Simulation summary

crystal  symmetry  case  functional  theoretical smallest direct gap [eV]  experiment
BaO (barium oxide)  P63mc  lattice fixed to that of PbO  r²SCAN+rVV10+SOC  3.395  unstrained BaO (NaCl type, Fm-3m): smallest direct gap = 3.98 eV (single crystal, 2 K, direct gap at X point)